DFT results

According to r²SCAN, BaSrHfZrO6 [P2/m] has an electron effective mass m* of 0.54 m0.

At the MACE-MPA-0 (machine-learned potential) level, Nb₅Co₁₁ [P4mm, No. 99] (remark: without LO-TO splitting) shows a highest phonon wavenumber at q = 0 (without LO–TO splitting) of 293 1/cm.

At the revPBE level, ordered NaBr₀.₇₅Cl₀.₂₅ [Pm3̄m, No. 221] (on the lattice of Ag4Br3Cl) shows an electron effective mass m* of 0.34 m0.

At the PBE+U level, LiCoOsO4 [P4122] shows an a of 6.022 Å and a cell parameter along the c axis of 8.477 Å.